{"compound": "wurtzite GaN", "system": "Cu_Ga defect, spin state with total moment 3 μB for defect charge +1 and 2 μB for defect charge 0", "method": "r²SCAN", "mass-weighted displacement ΔQ between charge states +1 and 0 [amu^½ Å]": 1.14, "largest atomic displacement between the +1 and 0 charge states [Å]": 0.07}
{"compound": "monoclinic HfO₂", "system": "Ti_Hf defect, spin state with total moment 0 μB for defect charge 0 and 1 μB for defect charge -1", "method": "r²SCAN", "mass-weighted displacement ΔQ between charge states 0 and -1 [amu^½ Å]": 1.51, "largest atomic displacement between the 0 and -1 charge states [Å]": 0.13}
{"compound": "diamond cubic Si", "system": "Se_Si–Se_Si pair, spin state with total moment 1 μB for defect charge +1 and 0 μB for defect charge 0", "method": "HSE", "remark": "depends on the cell's size", "mass-weighted displacement ΔQ between charge states +1 and 0 [amu^½ Å]": 0.48, "largest atomic displacement between the +1 and 0 charge states [Å]": 0.02}
{"compound": "4H-CSi", "space_group": "P6₃mc", "system": "Coᵢ defect, spin state with total moment 2 μB for defect charge +1 and 1 μB for defect charge 0, metastable form of the defect at charge +1", "method": "HSE", "remark": "one charge is never the lowest (negative U)", "mass-weighted displacement ΔQ between charge states +1 and 0 [amu^½ Å]": 2.05, "largest atomic displacement between the +1 and 0 charge states [Å]": 0.23}
{"compound": "β-N₄Si₃", "system": "Feᵢ defect, spin state with total moment 3 μB for defect charge -1 and 2 μB for defect charge -2, metastable form of the defect at charge -1", "method": "DD-r²SCAN", "mass-weighted displacement ΔQ between charge states -1 and -2 [amu^½ Å]": 3.00, "largest atomic displacement between the -1 and -2 charge states [Å]": 0.33}
{"compound": "low quartz (O₂Si)", "system": "Irᵢ defect, spin state with total moment 1 μB for defect charge 0 and 0 μB for defect charge -1", "method": "HISS", "mass-weighted displacement ΔQ between charge states 0 and -1 [amu^½ Å]": 6.35, "largest atomic displacement between the 0 and -1 charge states [Å]": 0.38}
{"compound": "β-gallium(III) oxide", "space_group": "C2/m", "system": "gallium-site technetium, at the Ga site with 6 O neighbors (average distance 2.00 Å), spin moment 2 μB in the +2 charge state and 3 μB in the +1 charge state", "method": "HISS", "mass-weighted displacement ΔQ between charge states +2 and +1 [amu^½ Å]": 1.96, "largest atomic displacement between the +2 and +1 charge states [Å]": 0.12}
{"compound": "sapphire (Al₂O₃)", "system": "Br_O defect, spin state with total moment 1 μB for defect charge +2 and 0 μB for defect charge +1, metastable form of the defect at charge +2", "method": "DD-r²SCAN", "remark": "one charge is never the lowest (negative U)", "mass-weighted displacement ΔQ between charge states +2 and +1 [amu^½ Å]": 6.12, "largest atomic displacement between the +2 and +1 charge states [Å]": 0.76}